Crystal & System & Method & Remark & Log10 of the uptake rate on Ru(0001) over that on HfO2 (150 °C) & Log10 of the uptake rate on Ru(0001) over that on HfO2 (250 °C) \\
\hline
pristine Ru(0001) compared to a-HfO$_{2}$ with a surface OH density of 6.7 per nm² & initial uptake of tetrakis(tert-butoxo)hafnium after the inhibitor (dimethylamino)trimethylsilane (100 Pa; a full layer wherever it stays), precursor at 10 Pa & transition-state theory on r²SCAN+rVV10 (no better than guessing on published processes) & this method missed its lab check on sticking probabilities; first steps on ideal surfaces, not a film's selectivity; one patch of a glass that a learned potential made; this approach missed its lab check on selectivity; uptake on HfO2 is rough; uptake on Ru(0001) may be too high & 4.3 & 3.9 \\